First-principles data

compound & symmetry & case & functional & a-axis length [Å] & c [Å] & average nearest-neighbor distance at the 16-coordinate dopant site [Å] & per-atom volume change ΔV/V$_0$ [%] \\
\hline
Mg2Fe3Sn & R-3m & Pb substituting for Mg, 1 in 8 & GGA-PBEsol & 5.053 & 12.70 & 3.056 & 1.047 \\